Relaxed structures from a DFT study of Si on B's site at the As core of the 30° Shockley partial in BAs (F-43m)

They can include metastable forms and reference structures, such as a clean host or a free molecule. Learned potentials proposed many of the starting structures, and made any amorphous part.

The defect in the dipole's cell (As288B287Si, charge -1), relaxed in r2SCAN:
576
Lattice="18.0959 -16.6167 0.8433 17.1672 16.6167 -0.6945 0 0 13.5337" pbc="T T T"
As 10.569 7.975 -0.264
B 12.541 8.648 -0.166
B 24.262 8.655 -0.21
B 14.586 3.102 -0.051
As 14.532 5.176 -0.11
As 20.402 5.183 -0.091
B 16.487 5.867 -0.089
B 22.34 5.884 -0.136
As 16.469 7.939 -0.103
As 22.323 7.947 -0.146
B 18.424 8.628 -0.099
As 12.551 10.728 -0.146
As 18.43 10.699 -0.076
B 14.526 11.402 -0.084
B 20.383 11.388 -0.095
As 18.516 2.415 -0.017
B 20.448 3.114 -0.045
As 14.571 13.476 -0.017
As 20.415 13.458 -0.042
B 16.543 14.168 0.007
As 16.673 -0.352 0.09
B 12.762 0.319 0.099
B 18.6 0.342 0.068
B 22.655 -2.405 0.224
As 10.832 -0.386 0.159
B 10.922 -2.457 0.257
As 24.707 -5.847 0.379
B 9.037 -5.227 0.407
As 9.005 -3.169 0.402
As 26.686 -3.015 0.422
As 7.092 -5.913 0.501
B 26.681 -5.128 0.472
B 5.196 -2.479 0.613
As 5.298 -0.397 0.747
B 28.706 -2.373 0.774
B 3.379 0.332 0.809
As 34.759 -0.355 0.971
B 32.847 0.352 1.018
As 3.519 2.421 1.011
B 5.51 3.104 1.089
As 5.585 5.189 1.149
As 28.849 -0.294 1.155
B 29.112 3.186 1.295
As 29.138 5.234 1.322
B 7.563 5.89 1.344
B 25.253 5.919 1.443
As 25.241 7.968 1.449
B 9.568 8.668 1.395
As 27.179 2.525 1.487
As 11.57 5.168 1.508
As 23.323 5.199 1.541
As 13.521 7.947 1.543
As 21.438 2.424 1.647
B 11.654 3.084 1.597
B 23.361 3.132 1.583
As 17.475 5.176 1.612
B 13.535 5.866 1.562
B 19.42 5.868 1.601
As 19.4 7.935 1.589
B 15.486 8.631 1.585
B 21.345 8.626 1.559
As 15.496 10.707 1.609
As 21.345 10.688 1.58
B 17.46 11.395 1.626
B 21.535 0.352 1.73
As 9.74 2.277 1.675
As 15.586 2.409 1.666
B 17.527 3.105 1.662
As 17.499 13.469 1.686
B 19.457 14.161 1.676
B 17.742 -13.474 1.843
As 13.76 -0.364 1.801
As 19.604 -0.348 1.763
As 25.396 -0.292 1.754
B 15.687 0.337 1.769
As 15.785 -14.173 1.853
As 17.793 -11.403 1.905
B 19.755 -10.712 1.922
As 19.776 -8.637 1.948
B 15.865 -7.944 1.945
As 15.851 -5.877 1.934
B 17.797 -5.184 1.922
As 11.907 -3.138 1.946
As 17.754 -3.114 1.874
B 13.838 -2.435 1.886
B 19.698 -2.42 1.871
B 9.824 0.237 1.861
B 13.913 -10.697 1.957
As 13.919 -8.635 1.975
B 21.74 -7.948 1.991
As 21.736 -5.869 1.974
B 11.945 -5.205 1.988
B 23.698 -5.168 2.037
As 23.666 -3.089 1.966
B 25.619 -2.355 2.022
B 10.024 -7.97 2.069
As 10.011 -5.918 2.074
B 8.053 -2.53 2.146
As 25.685 -8.635 2.153
As 27.678 -5.849 2.21
B 6.12 -5.246 2.223
B 27.164 0.573 2.174
As 6.131 -3.195 2.268
B 29.665 -5.19 2.378
B 6.265 0.317 2.45
As 29.704 -3.11 2.451
B 31.707 -2.44 2.526
As 8.077 -0.544 2.547
As 2.385 -0.361 2.49
B 0.462 0.346 2.541
As 31.896 -0.354 2.695
B 30.021 0.349 2.775
As 6.53 2.374 2.77
As 30.077 2.453 2.926
B 28.168 5.926 3.033
B 8.571 3.02 3.146
B 26.207 3.291 3.138
As 8.579 5.135 3.066
As 26.207 5.295 3.131
As 10.555 7.953 3.122
B 10.556 5.854 3.159
B 22.345 5.877 3.246
As 22.324 7.938 3.237
B 12.529 8.639 3.22
B 24.268 8.628 3.174
As 12.543 10.724 3.241
As 12.657 2.389 3.331
As 24.326 2.461 3.279
B 14.596 3.102 3.34
B 20.455 3.11 3.337
As 14.533 5.175 3.276
As 20.406 5.179 3.291
B 16.487 5.867 3.295
As 16.468 7.939 3.281
B 18.423 8.628 3.285
As 18.429 10.699 3.307
B 14.52 11.4 3.304
B 20.381 11.388 3.289
As 20.411 13.46 3.343
B 18.619 0.342 3.448
B 24.361 0.371 3.392
As 18.521 2.414 3.365
As 14.562 13.476 3.373
B 16.536 14.167 3.396
As 18.689 -14.179 3.524
As 16.687 -0.353 3.469
As 22.478 -0.334 3.46
B 12.783 0.315 3.489
B 14.843 -13.464 3.573
B 20.66 -13.481 3.552
As 14.878 -11.396 3.627
As 20.726 -11.407 3.614
B 16.828 -10.706 3.608
As 16.841 -8.636 3.631
B 18.795 -7.946 3.636
As 18.784 -5.875 3.623
B 14.87 -5.19 3.625
B 20.738 -5.184 3.645
As 14.828 -3.122 3.579
As 20.696 -3.112 3.589
B 16.765 -2.424 3.553
B 22.641 -2.404 3.612
As 10.862 -0.406 3.57
B 22.705 -10.724 3.677
As 11.003 -8.645 3.741
As 22.728 -8.638 3.7
B 12.945 -7.949 3.678
As 12.93 -5.888 3.669
B 10.93 -2.476 3.654
B 24.698 -7.937 3.806
As 24.708 -5.845 3.766
B 9.049 -5.272 3.802
As 9.022 -3.231 3.798
As 26.7 -3.028 3.8
As 7.096 -5.935 3.886
B 26.687 -5.134 3.854
B 5.19 -2.467 3.993
B 27.226 0.568 3.996
B 28.733 -2.39 4.137
As 5.262 -0.37 4.117
B 3.358 0.341 4.201
As 34.742 -0.356 4.376
As 28.981 -0.317 4.415
B 32.82 0.35 4.428
As 3.541 2.427 4.384
B 5.547 3.11 4.454
As 5.591 5.187 4.536
B 29.13 3.194 4.643
As 27.21 2.516 4.716
As 29.144 5.237 4.693
B 7.578 5.855 4.704
B 9.564 8.664 4.777
As 9.634 2.34 4.915
As 11.565 5.16 4.886
As 23.321 5.198 4.934
B 13.531 5.862 4.945
B 25.251 5.917 4.857
As 13.518 7.941 4.925
As 25.242 7.963 4.856
B 21.344 8.622 4.941
As 25.523 -0.277 5.014
As 21.434 2.424 5.039
B 11.606 3.077 4.96
B 17.533 3.105 5.046
B 23.356 3.132 4.975
As 17.477 5.176 4.995
B 19.421 5.867 4.983
As 19.399 7.934 4.971
B 15.484 8.628 4.968
As 15.496 10.702 4.991
As 21.342 10.684 4.961
B 17.458 11.391 5.009
B 15.704 0.337 5.149
B 21.517 0.351 5.138
As 15.595 2.41 5.05
As 17.497 13.464 5.068
B 19.453 14.161 5.058
As 15.776 -14.174 5.245
B 17.735 -13.474 5.233
As 13.784 -0.366 5.18
As 19.596 -0.349 5.164
B 9.833 0.284 5.249
As 17.79 -11.402 5.29
B 13.916 -10.695 5.335
B 19.754 -10.71 5.307
As 19.775 -8.635 5.332
B 15.866 -7.944 5.327
As 15.852 -5.878 5.317
B 17.797 -5.185 5.306
As 11.922 -3.153 5.331
As 17.754 -3.115 5.258
As 23.679 -3.076 5.346
B 13.849 -2.44 5.269
B 19.696 -2.42 5.257
As 13.921 -8.635 5.357
B 21.741 -7.946 5.376
As 21.739 -5.865 5.357
B 11.954 -5.219 5.373
B 23.703 -5.16 5.42
B 25.644 -2.342 5.386
As 25.692 -8.659 5.524
B 10.031 -7.992 5.458
As 10.026 -5.951 5.459
B 8.057 -2.581 5.532
As 27.673 -5.851 5.596
B 6.116 -5.254 5.601
As 6.119 -3.202 5.647
B 29.656 -5.186 5.767
As 29.69 -3.101 5.846
As 8.054 -0.57 5.835
B 6.236 0.321 5.83
B 31.686 -2.434 5.918
As 2.376 -0.36 5.871
B 0.469 0.348 5.92
As 31.797 -0.342 6.108
B 29.849 0.384 6.197
As 6.527 2.384 6.152
As 30.025 2.466 6.317
As 8.574 5.134 6.443
B 28.178 5.903 6.417
B 8.567 3.026 6.485
B 26.268 3.118 6.511
As 26.243 5.2 6.509
B 10.553 5.851 6.537
As 10.554 7.949 6.501
B 22.34 5.879 6.63
As 22.321 7.94 6.621
B 12.529 8.635 6.6
B 24.261 8.642 6.556
As 12.544 10.719 6.62
B 24.511 0.383 6.74
As 12.642 2.395 6.692
As 18.521 2.414 6.749
As 24.349 2.443 6.655
B 14.59 3.104 6.715
B 20.451 3.113 6.722
As 14.533 5.176 6.656
As 20.403 5.181 6.676
B 16.488 5.867 6.678
As 16.468 7.938 6.664
B 18.423 8.627 6.668
As 18.427 10.698 6.691
B 14.521 11.398 6.683
B 20.379 11.385 6.671
As 14.565 13.472 6.75
As 20.403 13.457 6.725
As 22.559 -0.334 6.822
B 18.606 0.341 6.835
B 16.537 14.166 6.774
As 18.699 -14.178 6.903
B 20.674 -13.477 6.926
B 16.766 -2.426 6.938
As 10.907 -0.39 6.928
As 16.683 -0.355 6.857
B 12.809 0.324 6.856
B 14.817 -13.47 6.96
As 14.868 -11.399 7.012
As 20.729 -11.405 6.996
B 16.822 -10.708 6.992
As 16.838 -8.636 7.015
B 18.794 -7.945 7.019
As 18.785 -5.872 7.007
B 14.871 -5.195 7.01
B 20.74 -5.18 7.028
As 14.832 -3.126 6.964
As 20.702 -3.106 6.97
B 10.943 -2.477 7.025
B 22.654 -2.403 6.992
B 22.707 -10.724 7.059
As 11.005 -8.665 7.128
As 22.73 -8.64 7.082
B 12.946 -7.96 7.063
As 12.933 -5.898 7.054
As 24.708 -5.85 7.146
B 24.703 -7.949 7.179
B 9.058 -5.302 7.17
B 26.681 -5.128 7.239
As 9.048 -3.277 7.165
As 26.686 -3.016 7.189
As 7.093 -5.931 7.266
B 5.18 -2.472 7.373
B 28.706 -2.373 7.541
As 5.225 -0.369 7.497
B 3.33 0.346 7.583
As 34.748 -0.356 7.737
B 32.84 0.353 7.785
As 3.535 2.429 7.766
B 5.546 3.103 7.838
As 28.849 -0.294 7.922
As 5.591 5.184 7.919
B 29.111 3.185 8.064
As 29.138 5.233 8.092
B 7.576 5.856 8.082
As 9.65 2.351 8.246
B 25.253 5.915 8.211
As 25.243 7.961 8.217
B 9.565 8.662 8.156
As 27.178 2.525 8.255
B 11.615 3.088 8.332
As 11.569 5.167 8.262
As 23.323 5.197 8.309
B 13.534 5.866 8.327
As 13.519 7.944 8.308
B 21.345 8.624 8.325
As 21.345 10.686 8.344
As 15.595 2.41 8.427
As 21.438 2.424 8.415
B 17.533 3.106 8.427
B 23.362 3.131 8.351
As 17.477 5.176 8.378
B 19.422 5.868 8.367
As 19.4 7.935 8.355
B 15.484 8.631 8.351
As 15.494 10.706 8.375
B 17.457 11.393 8.393
B 19.449 14.16 8.442
As 19.605 -0.348 8.532
As 25.396 -0.292 8.521
B 15.702 0.338 8.535
B 21.535 0.352 8.499
As 17.493 13.467 8.452
As 15.78 -14.173 8.618
B 17.736 -13.472 8.607
As 17.755 -3.114 8.643
B 13.851 -2.44 8.65
B 19.699 -2.42 8.639
As 8.072 -0.574 8.567
As 13.782 -0.366 8.564
B 9.897 0.296 8.589
As 17.791 -11.401 8.671
B 13.913 -10.698 8.725
B 19.753 -10.709 8.687
As 13.92 -8.637 8.745
As 19.774 -8.635 8.714
B 15.865 -7.945 8.713
As 15.852 -5.878 8.703
As 21.735 -5.868 8.74
B 17.798 -5.185 8.691
As 11.926 -3.155 8.709
As 23.665 -3.088 8.732
B 10.032 -7.991 8.839
B 21.739 -7.946 8.756
As 10.026 -5.95 8.843
B 11.955 -5.221 8.752
B 23.697 -5.167 8.801
B 25.618 -2.355 8.789
As 25.692 -8.659 8.904
B 8.076 -2.582 8.858
B 27.164 0.572 8.942
As 27.676 -5.853 8.975
B 6.12 -5.25 8.982
As 6.13 -3.197 9.021
B 29.663 -5.192 9.144
As 29.703 -3.112 9.218
B 6.304 0.297 9.181
B 31.705 -2.441 9.294
As 2.36 -0.362 9.257
B 0.445 0.347 9.307
As 31.894 -0.355 9.463
B 30.021 0.349 9.544
As 6.543 2.364 9.522
As 30.076 2.452 9.695
B 8.57 3.028 9.819
As 8.579 5.139 9.817
B 28.168 5.927 9.806
B 26.207 3.291 9.907
As 26.207 5.295 9.901
B 10.558 5.855 9.916
As 10.555 7.954 9.884
B 24.269 8.63 9.939
As 24.326 2.461 10.047
As 14.535 5.177 10.038
B 22.345 5.878 10.013
As 16.469 7.939 10.046
As 22.325 7.94 10.004
B 12.53 8.639 9.985
As 12.544 10.725 10.007
As 12.66 2.396 10.061
As 18.521 2.414 10.132
B 14.599 3.104 10.092
B 20.455 3.11 10.105
As 20.406 5.18 10.059
B 16.488 5.868 10.06
B 18.423 8.628 10.051
As 18.429 10.699 10.073
B 14.52 11.4 10.071
B 20.381 11.387 10.053
As 14.563 13.476 10.141
As 20.411 13.457 10.104
As 16.686 -0.352 10.241
As 22.478 -0.334 10.228
B 12.787 0.32 10.234
B 18.618 0.343 10.218
B 24.361 0.371 10.16
B 16.536 14.167 10.164
As 18.684 -14.178 10.283
B 14.842 -13.464 10.34
B 20.654 -13.477 10.3
B 16.765 -2.424 10.322
As 10.88 -0.409 10.293
As 14.877 -11.396 10.396
As 20.723 -11.404 10.377
B 16.827 -10.706 10.375
B 22.702 -10.722 10.437
As 16.841 -8.636 10.4
B 12.945 -7.949 10.449
B 18.794 -7.945 10.403
As 12.931 -5.888 10.44
As 18.784 -5.874 10.392
B 14.87 -5.19 10.395
B 20.737 -5.183 10.412
As 14.829 -3.122 10.35
As 20.695 -3.111 10.357
B 10.941 -2.48 10.395
B 22.641 -2.404 10.379
As 11.003 -8.645 10.517
As 22.727 -8.637 10.463
As 24.708 -5.846 10.525
B 9.052 -5.271 10.544
As 9.034 -3.229 10.537
B 24.699 -7.939 10.554
As 7.098 -5.931 10.648
B 26.687 -5.134 10.617
As 26.7 -3.029 10.566
B 5.189 -2.476 10.75
B 27.226 0.568 10.765
B 28.733 -2.39 10.903
As 5.266 -0.388 10.866
B 3.355 0.335 10.945
As 34.741 -0.356 11.147
As 3.514 2.422 11.128
As 28.981 -0.317 11.183
B 32.82 0.35 11.197
B 5.506 3.104 11.176
As 5.583 5.187 11.295
B 29.131 3.194 11.413
B 7.564 5.886 11.437
As 9.74 2.291 11.507
As 27.211 2.517 11.485
As 29.144 5.239 11.464
B 9.567 8.669 11.539
As 11.572 5.171 11.643
B 25.251 5.923 11.625
As 25.24 7.971 11.624
B 11.654 3.091 11.707
B 23.356 3.134 11.743
As 23.321 5.201 11.702
B 13.537 5.867 11.71
B 19.421 5.869 11.75
As 13.523 7.946 11.691
As 19.4 7.937 11.738
B 15.488 8.631 11.734
B 21.346 8.628 11.707
As 21.347 10.691 11.726
As 25.524 -0.277 11.781
As 15.587 2.41 11.813
As 21.434 2.425 11.807
B 17.528 3.106 11.811
As 17.476 5.176 11.761
As 15.499 10.705 11.758
B 17.462 11.393 11.775
As 17.504 13.466 11.835
B 19.462 14.161 11.824
As 8.029 -0.536 11.867
As 19.595 -0.348 11.933
B 15.688 0.338 11.918
B 21.516 0.352 11.906
As 15.778 -14.174 12.011
B 17.737 -13.475 11.998
As 17.753 -3.114 12.028
B 13.84 -2.435 12.036
B 19.695 -2.42 12.025
As 13.76 -0.363 11.951
B 9.877 0.258 11.96
As 17.79 -11.403 12.057
B 13.916 -10.694 12.104
B 19.754 -10.711 12.073
As 13.921 -8.633 12.127
As 19.776 -8.635 12.099
B 15.866 -7.943 12.096
B 21.741 -7.945 12.14
As 15.851 -5.876 12.086
As 21.739 -5.865 12.123
B 11.947 -5.207 12.139
B 17.797 -5.184 12.075
As 11.911 -3.141 12.098
As 23.679 -3.078 12.111
B 10.024 -7.969 12.228
As 10.012 -5.918 12.232
B 23.704 -5.162 12.183
B 8.066 -2.525 12.242
B 25.644 -2.343 12.153
As 25.686 -8.637 12.276
As 27.674 -5.847 12.361
B 6.122 -5.241 12.364
As 6.136 -3.187 12.403
B 29.659 -5.184 12.533
As 29.692 -3.1 12.613
As 2.396 -0.361 12.637
B 6.29 0.257 12.594
B 31.688 -2.433 12.685
B 0.482 0.346 12.688
As 31.799 -0.341 12.876
As 6.345 2.311 12.882
B 29.851 0.384 12.965
As 30.027 2.466 13.084
As 8.575 5.308 13.204
B 28.175 5.911 13.184
Si 8.549 2.984 13.291
B 26.268 3.12 13.278
As 26.242 5.204 13.276
B 10.587 5.885 13.304
As 24.349 2.444 13.422
B 24.512 0.384 13.507
As 12.64 2.39 13.463
As 22.56 -0.334 13.588
As 18.7 -14.18 13.669
B 14.82 -13.471 13.727
B 20.672 -13.482 13.692
As 14.823 -3.122 13.733
As 20.702 -3.107 13.737
B 16.759 -2.424 13.706
As 14.869 -11.399 13.779
As 20.728 -11.408 13.762
B 16.823 -10.709 13.759
B 22.704 -10.724 13.823
As 16.84 -8.637 13.783
As 22.729 -8.638 13.847
B 12.942 -7.952 13.831
B 18.795 -7.946 13.786
As 12.926 -5.888 13.822
As 18.785 -5.873 13.774
B 14.866 -5.19 13.777
B 20.741 -5.181 13.795
As 10.999 -8.651 13.896
B 24.701 -7.944 13.946
